Simulation summary

TASK predicts that an O vacancy close to the interface of polar 4H-SiC surfaces with nitrided SiO₂ (5.5 Å into the amorphous SiO2 from interface 1, the Si face, (0001), of 4H-SiC against nitrided SiO2, at a site bonded to 2 Si) (remark: one site in one model; not converged with the cell's size; the same calculation in HSE06 missed its lab check) has an effective correlation energy U_eff at charge state +1 of -1.63 eV.

r²SCAN predicts that interstitial molecular O₂ in low-density amorphous InGaZnO₄ (ρ = 5.24 g/cm³) (at a site beside a void where it rests at charge 0 as a triplet O2 molecule, with O bonded to no metal, and O bonded to no metal) (remark: a learned potential made the glass; not checked against measurements, and a related check on crystals missed; one site in one model; includes a lasting rearrangement of the glass) has a correlation energy U of -0.42 eV.